HISS predicts that interstitial H near the interface of orthorhombic Hf0.5Zr0.5O2(100) on amorphous SiO2 (4.1 Å into the orthorhombic Hf0.5Zr0.5O2 from interface 2, bonded to 1 O at charge +1, bonded to 1 Hf + 2 Zr at charge -1) (remark: one site in one model; shallow levels aren't counted; its depth differs with its charge) has a favoured charge state with the Fermi level at the valence band edge of orthorhombic Hf0.5Zr0.5O2 of 1 e and an equilibrium defect charge state for E_F at the orthorhombic Hf0.5Zr0.5O2 CBM of -1 e.